{"compound": "tetragonal rutile tin dioxide", "system": "In_Sn-Al_Sn, charge -1, spin 1/2, about Cs symmetry, nucleus: Sn with 6 O at 2.02 to 2.11 Å, 3.72 Å from the atom with the most spin", "method": "r2SCAN on HSE06 geometries", "remark": "the isotropic part lacks core polarization", "isotropic ¹¹⁹Sn hyperfine coupling constant A_iso [MHz]": 28.2, "axial component b of the tin-119 hyperfine tensor (A∥ = A_iso + 2b) [MHz]": -0.39}